{"formula": "cubic ZnS", "xc": "AFQMC on cohesion (with the RPA's size correction)", "atomisation energy per atom calculated with AFQMC [eV per atom]": 3.21, "fraction of the cohesive energy due to electron correlation [%]": 36.7, "experiment": "cohesive energy 609 kJ/mol (zinc blende)"}
{"formula": "Li3BN2", "sg": "I41/amd", "xc": "AFQMC on cohesion (with the RPA's size correction)", "atomisation energy per atom calculated with AFQMC [eV per atom]": 4.405, "fraction of the cohesive energy due to electron correlation [%]": 36}
{"formula": "LiBO2", "sg": "P21/c", "xc": "AFQMC on cohesion (with the RPA's size correction)", "atomisation energy per atom calculated with AFQMC [eV per atom]": 5.88, "fraction of the cohesive energy due to electron correlation [%]": 27}
{"formula": "AlSiCN", "sg": "P3m1", "xc": "AFQMC on cohesion (with the RPA's size correction)", "atomisation energy per atom calculated with AFQMC [eV per atom]": 6.128, "fraction of the cohesive energy due to electron correlation [%]": 32}
{"formula": "HgP", "sg": "C2/m", "xc": "AFQMC on cohesion (with the RPA's size correction)", "atomisation energy per atom calculated with AFQMC [eV per atom]": 1.87, "fraction of the cohesive energy due to electron correlation [%]": 82.6}
{"formula": "BeGaPSe", "sg": "R3m", "xc": "AFQMC on cohesion (with the RPA's size correction)", "atomisation energy per atom calculated with AFQMC [eV per atom]": 3.885, "fraction of the cohesive energy due to electron correlation [%]": 38}
{"formula": "cubic perovskite AgMgF₃", "xc": "AFQMC on cohesion (with the RPA's size correction)", "atomisation energy per atom calculated with AFQMC [eV per atom]": 4.159, "fraction of the cohesive energy due to electron correlation [%]": 26}
{"formula": "rutile ZnF₂", "sg": "P4₂/mnm", "xc": "AFQMC on cohesion (with the RPA's size correction)", "atomisation energy per atom calculated with AFQMC [eV per atom]": 3.648, "fraction of the cohesive energy due to electron correlation [%]": 27, "experiment": "cohesive energy 3.63 eV per atom (heats of formation)"}